Simulation summary

Calculations on interstitial O (3.3 Å into the electrode from the electrode's outer plane; nearest its centre are O at 0.0 Å, W at 2.0 Å and W at 2.0 Å) in a stack of amorphous Al2O3 layer between (110)-oriented tungsten electrodes with an additional 6.2 oxygen atoms per square nanometre with PBEsol on r2SCAN geometries (remark: atoms' shifts narrowly missed their lab check; one small model of the interface; the stack has a lower, rebuilt form) yield an initial-state W 4f binding-energy shift caused by the defect (one atom 3.2 Å from the defect's centre, the higher in value of 2 sorts there) of 0.03 eV, an initial-state W 4f binding-energy shift caused by the defect (mean over 4 atoms 3.6 Å from the defect's centre) of 0.03 eV, an initial-state W 4f binding-energy shift caused by the defect (one atom 3.7 Å from the defect's centre) of -0.01 eV, an initial-state W 4f binding-energy shift caused by the defect (mean over 2 atoms 3.8 Å from the defect's centre) of 0.01 eV and an initial-state W 4f binding-energy shift caused by the defect (one atom 3.9 Å from the defect's centre) of -0.02 eV.
With PBEsol on r2SCAN geometries, we obtain for H on O's site (1.1 Å outside the electrode's outer plane that the polarization points towards; nearest its centre are H at 0.0 Å, W at 2.0 Å and W at 2.0 Å) in a stack of W(001)/o-Hf0.5Zr0.5O2/W(001) capacitor with an excess of 6.0 O/nm² (remark: atoms' shifts narrowly missed their lab check; one small model of the interface; the stack has a lower, rebuilt form; includes a wider rearrangement of the stack) an initial-state W 4f binding-energy shift caused by the defect (one atom 3.0 Å from the defect's centre) of 0.08 eV, an initial-state O 1s binding-energy shift caused by the defect (one atom 3.1 Å from the defect's centre) of 0.25 eV, an initial-state W 4f binding-energy shift caused by the defect (one atom 3.2 Å from the defect's centre) of 0.09 eV, an initial-state O 1s binding-energy shift caused by the defect (one atom 3.3 Å from the defect's centre) of 0.16 eV, an initial-state O 1s binding-energy shift caused by the defect (one atom 3.4 Å from the defect's centre) of 0.48 eV and an initial-state Zr 3d binding-energy shift caused by the defect (one atom 3.4 Å from the defect's centre) of 0.30 eV.